Simulation summary

PBEsol predicts that a (101)-oriented surface of TcRb2Cl2Br4 [#139] (17.5 Å thin film) has a surface energy σ of 0.08 J m⁻².